DFT results

[DFT (r2SCAN)] low-density amorphous InGaZnO4 (5.53 g/cm³), O atom (neighbours Ga at 1.82 Å (which has 4 O), Zn at 1.96 Å (4 O), In at 2.05 Å (5 O); 3.49 Å from the defect) at an O vacancy holding one H (charge +1; as H on metal; the missing O was bonded to 1 Ga and 2 Zn; nearest metals Ga at 1.7 Å, Zn at 1.8 Å, Zn at 2.4 Å, Zn at 3.3 Å and Zn at 3.4 Å) (remark: not checked against measurements; a learned potential made the glass; without the cell's charged background, about 0.2 eV higher per unit of positive charge; with the core hole its sign may differ): initial-state oxygen 1s core-electron binding energy minus its mean value in the film without defects = -0.21 eV, initial-state chemical shift of the O 1s XPS binding energy from the same atom's defect-free value = -0.60 eV